Li2Fe3SbO8 (space group P63mc) | r2SCAN+U | CBM effective mass: 3.90 m0
Rb4CsH5 (space group No. 71) | r2SCAN+rVV10 | CBM effective mass: 0.67 m0
HfNi2GeO6 (space group No. 146) | r2SCAN+U | CBM effective mass: 8.90 m0
C12H8N2O4S2 (space group No. 15) | r2SCAN+rVV10 | CBM effective mass: 11.00 m0
Ca2ZnAs2 (space group Ibam) | DFT (r2SCAN) | CBM effective mass: 0.50 m0
C12H12N2O6 (space group No. 2) | r2SCAN+rVV10 | CBM effective mass: 4.00 m0
Ba2TeSe (space group No. 166) | r2SCAN+rVV10 | CBM effective mass: 0.40 m0
TiCoBa2O6 (space group No. 12) | r2SCAN+U | CBM effective mass: 39.00 m0
MgMnO2H2Cl2 (space group No. 156) | r2SCAN+U+rVV10 | CBM effective mass: 0.41 m0
MoHfO4 (space group No. 12) | r2SCAN+U | CBM effective mass: 2.70 m0
AuAgRb4As2 (space group No. 12) | r2SCAN+rVV10 | CBM effective mass: 0.40 m0
CoF2 (space group No. 62) | r2SCAN+U | CBM effective mass: 24.00 m0
SrHCl (space group No. 129) | DFT (r2SCAN) | CBM effective mass: 0.55 m0
Cr2MnGeSe6 (space group No. 146) | DFT (r2SCAN) | CBM effective mass: 2.50 m0
CdCa2TeO6 (space group No. 14) | DFT (r2SCAN) | CBM effective mass: 0.44 m0
Ta2Cu3K3S8 (space group No. 15) | r2SCAN+rVV10 | CBM effective mass: 3.90 m0